When hexagonal ZnSrGe [P-6m2] is calculated with r²SCAN, the bare Drude plasma energy is 2.71 eV, the lowest unscreened intraband plasma energy over electric-field directions is 1.86 eV, the energy of the lowest plasmon mode is 11.94 eV, the solar absorptance of an opaque sample is 58 %, the luminous transmittance of a 10 nm thick film is 30 % and the energy width ΔE of the hyperbolic window is 0.00 eV. We ran r²SCAN on tetragonal SnBa4P [P4/mmm] and found that its bare Drude plasma energy is 1.54 eV, its lowest unscreened intraband plasma energy over electric-field directions is 1.42 eV, its energy of the lowest plasmon mode is 8.70 eV, its threshold photon energy ħω_ib for interband absorption is 0.45 eV, its solar absorptance of an opaque sample is 68 % and its luminous transmittance of a 10 nm thick film is 45 %. We ran r²SCAN on tetragonal In2Ni9Cr [P4/mmm] and found that its bare Drude plasma energy is 2.78 eV, its lowest unscreened intraband plasma energy over electric-field directions is 2.28 eV, its energy of the lowest plasmon mode is 12.51 eV, its plasmonic FOM (−Re ε/Im ε) at 633 nm is 0.65, its solar absorptance of an opaque sample is 31 % and its luminous transmittance of a 10 nm thick film is 22 %. We ran r²SCAN on tetragonal CuYCa [I4mm] and found that its bare Drude plasma energy is 3.63 eV, its energy of the lowest plasmon mode is 10.96 eV, its plasmonic FOM (−Re ε/Im ε) at 633 nm is 0.62, its solar absorptance of an opaque sample is 41 %, its luminous transmittance of a 10 nm thick film is 41 % and its energy width ΔE of the hyperbolic window is 0.00 eV. When ScNi4Si2 [P42/mnm] is calculated with r²SCAN, the bare Drude plasma energy is 3.49 eV, the lowest unscreened intraband plasma energy over electric-field directions is 2.97 eV, the energy of the lowest plasmon mode is 18.18 eV, the plasmonic FOM (−Re ε/Im ε) at 633 nm is 0.31, the solar absorptance of an opaque sample is 39 % and the luminous transmittance of a 10 nm thick film is 29 %. When tetragonal InHfRh2 [I4/mmm] is calculated with r²SCAN, the bare Drude plasma energy is 4.74 eV, the lowest unscreened intraband plasma energy over electric-field directions is 2.20 eV, the energy of the lowest plasmon mode is 13.88 eV, the solar absorptance of an opaque sample is 45 %, the luminous transmittance of a 10 nm thick film is 26 % and the energy width ΔE of the hyperbolic window is 0.00 eV. We ran r²SCAN on orthorhombic CuIrMg [Imma] and found that its bare Drude plasma energy is 4.68 eV, its lowest unscreened intraband plasma energy over electric-field directions is 3.72 eV, its energy of the lowest plasmon mode is 17.12 eV, its plasmonic FOM (−Re ε/Im ε) at 633 nm is 0.22, its solar absorptance of an opaque sample is 38 % and its luminous transmittance of a 10 nm thick film is 26 %. When cubic Au2CaSb [Fm-3m] is calculated with r²SCAN, the bare Drude plasma energy is 6.40 eV, the energy of the lowest plasmon mode is 12.32 eV, the plasmonic FOM (−Re ε/Im ε) at 633 nm is 0.99, the solar absorptance of an opaque sample is 31 %, the luminous transmittance of a 10 nm thick film is 35 % and the mean imaginary part of the interband dielectric function from 800 to 2500 nm is 29. We ran r²SCAN on Sc2Fe3Ir [P63/mmc] and found that its bare Drude plasma energy is 2.65 eV, its lowest unscreened intraband plasma energy over electric-field directions is 2.35 eV, its energy of the lowest plasmon mode is 8.87 eV, its plasmonic FOM (−Re ε/Im ε) at 633 nm is 0.32, its solar absorptance of an opaque sample is 40 % and its luminous transmittance of a 10 nm thick film is 26 %. We ran r²SCAN on Sc6Ir5Cu [Immm] and found that its bare Drude plasma energy is 3.83 eV, its lowest unscreened intraband plasma energy over electric-field directions is 3.12 eV, its energy of the lowest plasmon mode is 12.82 eV, its plasmonic FOM (−Re ε/Im ε) at 633 nm is 0.57, its solar absorptance of an opaque sample is 39 % and its luminous transmittance of a 10 nm thick film is 40 %. When orthorhombic Zn5RuHf6 [Cmmm] is calculated with r²SCAN, the bare Drude plasma energy is 1.67 eV, the lowest unscreened intraband plasma energy over electric-field directions is 1.35 eV, the energy of the lowest plasmon mode is 15.94 eV, the solar absorptance of an opaque sample is 43 %, the luminous transmittance of a 10 nm thick film is 18 % and the energy width ΔE of the hyperbolic window is 0.00 eV. When orthorhombic Ru2AcB2 [Fddd] is calculated with r²SCAN, the bare Drude plasma energy is 2.64 eV, the lowest unscreened intraband plasma energy over electric-field directions is 2.16 eV, the energy of the lowest plasmon mode is 12.99 eV, the solar absorptance of an opaque sample is 50 %, the luminous transmittance of a 10 nm thick film is 22 % and the energy width ΔE of the hyperbolic window is 0.00 eV. When orthorhombic Ag2AsSe2S [Cmc21] is calculated with r²SCAN+rVV10, the bare Drude plasma energy is 1.98 eV, the lowest unscreened intraband plasma energy over electric-field directions is 0.91 eV, the energy of the lowest plasmon mode is 1.69 eV, the optical transparency window width ΔE above the plasmon is 0.00 eV, the solar absorptance of an opaque sample is 71 % and the luminous transmittance of a 10 nm thick film is 72 %. We ran r²SCAN on orthorhombic CuMg4Ba [Pmma] and found that its bare Drude plasma energy is 3.91 eV, its lowest unscreened intraband plasma energy over electric-field directions is 2.46 eV, its energy of the lowest plasmon mode is 9.43 eV, its plasmonic FOM (−Re ε/Im ε) at 633 nm is 0.75, its solar absorptance of an opaque sample is 29 % and its luminous transmittance of a 10 nm thick film is 28 %. We ran r²SCAN on tetragonal InPt6Sb [P4/mmm] and found that its bare Drude plasma energy is 2.36 eV, its lowest unscreened intraband plasma energy over electric-field directions is 2.30 eV, its energy of the lowest plasmon mode is 22.35 eV, its solar absorptance of an opaque sample is 41 %, its luminous transmittance of a 10 nm thick film is 11 % and its energy width ΔE of the hyperbolic window is 0.00 eV. When monoclinic Pd8B2As [C2/m] is calculated with r²SCAN, the bare Drude plasma energy is 4.45 eV, the lowest unscreened intraband plasma energy over electric-field directions is 3.77 eV, the plasmonic FOM (−Re ε/Im ε) at 633 nm is 0.04, the solar absorptance of an opaque sample is 41 %, the luminous transmittance of a 10 nm thick film is 29 % and the energy width ΔE of the hyperbolic window is 0.00 eV. When cubic BiSn12Pt4 [Im-3] is calculated with r²SCAN, the bare Drude plasma energy is 4.25 eV, the energy of the lowest plasmon mode is 14.51 eV, the plasmonic FOM (−Re ε/Im ε) at 633 nm is 0.53, the solar absorptance of an opaque sample is 27 %, the luminous transmittance of a 10 nm thick film is 21 % and the mean imaginary part of the interband dielectric function from 800 to 2500 nm is 72. We ran r²SCAN on NbMnRu2 [Fm-3m] and found that its bare Drude plasma energy is 4.06 eV, its energy of the lowest plasmon mode is 10.25 eV, its solar absorptance of an opaque sample is 40 %, its luminous transmittance of a 10 nm thick film is 12 % and its mean imaginary part of the interband dielectric function from 800 to 2500 nm is 34. When orthorhombic ScLa3Sb2 [Immm] is calculated with r²SCAN+rVV10, the bare Drude plasma energy is 2.48 eV, the lowest unscreened intraband plasma energy over electric-field directions is 1.83 eV, the energy of the lowest plasmon mode is 13.27 eV, the solar absorptance of an opaque sample is 54 %, the luminous transmittance of a 10 nm thick film is 40 % and the energy width ΔE of the hyperbolic window is 0.00 eV. We ran r²SCAN on monoclinic Ga2Pd8Si [C2/m] and found that its bare Drude plasma energy is 4.10 eV, its lowest unscreened intraband plasma energy over electric-field directions is 3.62 eV, its plasmonic FOM (−Re ε/Im ε) at 633 nm is 0.26, its solar absorptance of an opaque sample is 38 %, its luminous transmittance of a 10 nm thick film is 26 % and its energy width ΔE of the hyperbolic window is 0.00 eV. When orthorhombic Al3IrNb12 [Pmmm] is calculated with r²SCAN, the bare Drude plasma energy is 2.98 eV, the lowest unscreened intraband plasma energy over electric-field directions is 2.70 eV, the energy of the lowest plasmon mode is 19.73 eV, the plasmonic FOM (−Re ε/Im ε) at 633 nm is 0.20, the solar absorptance of an opaque sample is 34 % and the luminous transmittance of a 10 nm thick film is 15 %. When Rb4CoH6 [Im-3m] is calculated with r²SCAN, the bare Drude plasma energy is 2.22 eV, the energy of the lowest plasmon mode is 1.30 eV, the threshold photon energy ħω_ib for interband absorption is 0.50 eV, the optical transparency window width ΔE above the plasmon is 0.17 eV, the solar absorptance of an opaque sample is 79 % and the luminous transmittance of a 10 nm thick film is 95 %. When cubic GaMnNb6 [Pm-3] is calculated with r²SCAN, the bare Drude plasma energy is 3.18 eV, the energy of the lowest plasmon mode is 19.66 eV, the plasmonic FOM (−Re ε/Im ε) at 633 nm is 0.32, the solar absorptance of an opaque sample is 33 %, the luminous transmittance of a 10 nm thick film is 16 % and the mean imaginary part of the interband dielectric function from 800 to 2500 nm is 73. We ran r²SCAN+U on BaLaMn2O6 [P4/mmm] and found that its bare Drude plasma energy is 3.52 eV, its energy of the lowest plasmon mode is 10.90 eV, its solar absorptance of an opaque sample is 69 %, its luminous transmittance of a 10 nm thick film is 79 %, its energy width ΔE of the hyperbolic window is 0.00 eV and its mean imaginary part of the interband dielectric function from 800 to 2500 nm is 2.9. We ran r²SCAN+rVV10 on orthorhombic Bi2InCa3N [Immm] and found that its bare Drude plasma energy is 1.53 eV, its lowest unscreened intraband plasma energy over electric-field directions is 1.26 eV, its energy of the lowest plasmon mode is 12.10 eV, its solar absorptance of an opaque sample is 62 %, its luminous transmittance of a 10 nm thick film is 36 % and its energy width ΔE of the hyperbolic window is 0.00 eV. When Ba2In6Ge3 [P-62m] is calculated with r²SCAN, the bare Drude plasma energy is 3.58 eV, the energy of the lowest plasmon mode is 11.09 eV, the plasmonic FOM (−Re ε/Im ε) at 633 nm is 0.23, the solar absorptance of an opaque sample is 37 %, the luminous transmittance of a 10 nm thick film is 17 % and the energy width ΔE of the hyperbolic window is 0.00 eV. When hexagonal CoTi6Te2 [P-62m] is calculated with r²SCAN, the bare Drude plasma energy is 2.69 eV, the lowest unscreened intraband plasma energy over electric-field directions is 1.41 eV, the energy of the lowest plasmon mode is 18.07 eV, the solar absorptance of an opaque sample is 43 %, the luminous transmittance of a 10 nm thick film is 24 % and the energy width ΔE of the hyperbolic window is 0.00 eV. When Ir2PtGe4 [C2/m] is calculated with r²SCAN, the bare Drude plasma energy is 3.90 eV, the lowest unscreened intraband plasma energy over electric-field directions is 2.54 eV, the energy of the lowest plasmon mode is 19.59 eV, the solar absorptance of an opaque sample is 52 %, the luminous transmittance of a 10 nm thick film is 24 % and the energy width ΔE of the hyperbolic window is 0.15 eV. When rhombohedral CrV3 [R-3m] is calculated with r²SCAN, the bare Drude plasma energy is 4.42 eV, the lowest unscreened intraband plasma energy over electric-field directions is 4.11 eV, the energy of the lowest plasmon mode is 9.97 eV, the solar absorptance of an opaque sample is 37 %, the luminous transmittance of a 10 nm thick film is 15 % and the energy width ΔE of the hyperbolic window is 0.00 eV. When Ca2Pd2Pt6P [Amm2] is calculated with r²SCAN, the bare Drude plasma energy is 3.53 eV, the lowest unscreened intraband plasma energy over electric-field directions is 2.27 eV, the plasmonic FOM (−Re ε/Im ε) at 633 nm is 0.37, the solar absorptance of an opaque sample is 37 %, the luminous transmittance of a 10 nm thick film is 23 % and the energy width ΔE of the hyperbolic window is 0.00 eV. We ran r²SCAN on hexagonal TiHfCSe [P63mc] and found that its bare Drude plasma energy is 2.80 eV, its lowest unscreened intraband plasma energy over electric-field directions is 2.31 eV, its energy of the lowest plasmon mode is 21.07 eV, its plasmonic FOM (−Re ε/Im ε) at 633 nm is 0.01, its solar absorptance of an opaque sample is 49 % and its luminous transmittance of a 10 nm thick film is 44 %. When tetragonal Ga2Pd5Mg [I4/mmm] is calculated with r²SCAN, the bare Drude plasma energy is 2.99 eV, the lowest unscreened intraband plasma energy over electric-field directions is 2.60 eV, the plasmonic FOM (−Re ε/Im ε) at 633 nm is 0.44, the solar absorptance of an opaque sample is 34 %, the luminous transmittance of a 10 nm thick film is 20 % and the energy width ΔE of the hyperbolic window is 0.00 eV.